DFT results

boron nitride (BN), PKA on the B sublattice, hexagonal BN structure, bonded to 3 N, 192-atom cell at 0 K, at r2SCAN+rVV10's lattice, kicked along [-0.46 -0.54 1 -0.4], 46° from pointing at a bonded neighbour, on a line that passes 1.0 Å from the N atom 1.0 Å ahead
functional: r2SCAN molecular dynamics
maximum kinetic energy of any atom other than the PKA at a recoil energy of 11.9 eV: 1.3 eV
maximum kinetic energy of any atom other than the PKA at a recoil energy of 14.3 eV: 1.4 eV
maximum kinetic energy of any atom other than the PKA at a recoil energy of 17.2 eV: 2.2 eV
maximum kinetic energy of any atom other than the PKA at a recoil energy of 20.6 eV: 1.6 eV
maximum kinetic energy of any atom other than the PKA at a recoil energy of 22.6 eV: 1.7 eV
maximum kinetic energy of any atom other than the PKA at a recoil energy of 24.8 eV: 1.3 eV